crystal & case & theory & remark & result \\
\hline
cluster of 5 Sb atoms on W(110) & most favorable adsorption geometry found, cluster unreacted with the surface & RPBE & the same calculation in r2SCAN+rVV10 missed its lab check; a larger cell may hold a lower, longer shape & reaction energy for cluster(N) → cluster(N−1) + isolated adatom, all adsorbed -0.16 eV \\
a-TiO$_2$ with an OH site density of 4.1 sites/nm² & reaction [C6H6N]* + MoO2Cl2 → Cl* + [C6H6N]MoO2Cl at a full inhibitor layer of aniline (bound by aniline + OH* → C6H6N* + H2O; 2.7 per nm²), simulation cell cross-section 1.46 nm² & rev-vdW-DF2//r2SCAN+rVV10 & not checked against measurements; an unconfirmed saddle; one patch of a glass that a learned potential made & apparent barrier (transition state vs. separated reactants) -0.35 eV; activation barrier from the adsorbed state 0.84 eV \\
a-SiO$_2$ with an OH site density of 4.1 sites/nm² & reaction O-[C3H9Si]* + HfI4 → O-HfI3* + [C3H9Si]I at a full inhibitor layer of (dimethylamino)trimethylsilane (bound by SiMe3(NMe2) + H* → SiC3H9* + C2H7N; 2.8 per nm²), 1.45 nm² periodic slab, gas held at 10 Pa & transition-state theory on ωB97M-V//r2SCAN+rVV10 & not checked against measurements; one patch of a glass that a learned potential made; the slab has a lower form; with estimated vibrations & log k (base 10, k in s⁻¹) for the surface reaction from the adsorbed state at 250 °C -2.8 \\
N_O in low-density a-InGaZnO$_4$ (5.24 g/cm³) & at the oxygen site bound to gallium at 1.81 and 1.85 Å and to zinc at 2.01 Å before defect formation & DFT-r2SCAN & a learned potential made the glass; not checked against measurements, and a related check on crystals missed; one site in one model; may include the glass's own relaxation; includes a lasting rearrangement of the glass & (−/+) CTL above the VBM 0.61 eV \\